Calculated properties

[r2SCAN meta-GGA] hafnium silicate [I4₁/amd], P–Si defect pair (P_Si–Si_Hf), charge state +1 (remark: such values missed their lab check; the frozen core may make Si's shifts 10 to 20% too large): initial-state ΔBE(Si 2p) vs. defect-free crystal (single atom at r = 1.8 Å from defect center) = 3.04 eV, initial-state Si 2p core-level binding-energy shift relative to the perfect crystal, averaged over 2 atoms 4.1 Å from the defect center = 0.59 eV, initial-state ΔBE(Si 2p) vs. defect-free crystal (single atom at r = 4.3 Å from defect center) = 0.66 eV